1. m-HfO2, (Y_Hf + Li_i) complex: HSE06 (remark: shallow levels aren't counted) highest charge state in which the defect is stable 1 e
2. 4H-SiC, (Be_Si + Ge_Si) complex: HSE06 (remark: shallow levels aren't counted) highest charge state in which the defect is stable 0 e, min. stable charge state -2 e
3. wurtzite GaN, (Cd_Ga + F_N) complex: HSE06 (remark: shallow levels aren't counted) highest charge state in which the defect is stable 1 e, min. stable charge state -1 e
4. ordered Hf0.5Zr0.5O2 in Pc, (Al_Zr + Mg_Hf) complex, an ordered alloy: HSE06 (remark: the host may rearrange around Al_Zr–Mg_Hf(0); Al_Zr–Mg_Hf can rearrange into a lower defect; shallow levels aren't counted) highest charge state in which the defect is stable 0 e
5. beta-Ga2O3 in C2/m, S on O's site next to interstitial Ga: HSE06 (remark: S_O–Ga_i(+7) may not be converged; shallow levels aren't counted) highest charge state in which the defect is stable 7 e
6. Si-I, (C_Si + N_Si) complex: HSE06 (remark: shallow levels aren't counted) highest charge state in which the defect is stable 0 e, min. stable charge state -1 e